DFT (LDA) gives YRhTe (space group #216) a heat of formation of -1.18 eV per atom. rVV10 gives Sn₄Te₅Se₃ (space group #156) a heat of formation of -0.16 eV per atom. rVV10 predicts that Mn₂InB₂ (space group #65) (remark: doubtful: it includes the strain energy of another functional's geometry) has a heat of formation of -0.10 eV per atom. DFT-PBEsol gives NiAuIn (space group #74) a heat of formation of -0.14 eV per atom. DFT-HSE06 gives Cd₂GeTe₄ (space group #82) a heat of formation of -0.36 eV per atom. DFT (LDA) predicts that Ca₄Ga₂Al (space group #166) has a heat of formation of -0.33 eV per atom. DFT-PBEsol gives Y₃NbN₄ (space group #65) a heat of formation of -1.69 eV per atom. DFT (LDA) gives Cu₂InAlTe₄ (space group #121) (remark: doubtful: it includes the strain energy of another functional's geometry) a heat of formation of -0.25 eV per atom. DFT-HSE06 gives Mg₅ZnO₆ (space group #115) a heat of formation of -2.45 eV per atom. optB86b-vdW predicts that IrPt₂Al₃ (space group #65) has a heat of formation of -0.91 eV per atom. DFT-HSE06 gives Ti₃Rh₂CoAl₃ (space group #189) a heat of formation of -0.79 eV per atom. DFT-HSE06 gives Pb₃ZnSTeSe₂ (space group #38) a heat of formation of -0.50 eV per atom. DFT-HSE06 predicts that ZrNbCu2Si4 (space group P4mm) has a heat of formation of -0.53 eV per atom. DFT (LDA) predicts that CrCu₅ (space group #65) (remark: not the ground state; doubtful: it includes the strain energy of another functional's geometry) has a heat of formation of 0.26 eV per atom. DFT-PBEsol predicts that Sc₃As₂S (space group #71) has a heat of formation of -1.65 eV per atom. DFT-HSE06 predicts that KZn₂GaSe₄ (space group #82) has a heat of formation of -0.79 eV per atom.